Compound & Space group & System & Method & Average DOS within approximately ±0.4 eV of the Fermi level [states/eV per atom] \\
\hline
LaAu$_{10}$Ag$_{2}$ & P$\bar{1}$ & Ni substituting for Au (site 5 of 6), 1 in 20 & vdW-DF2 & 0.363 \\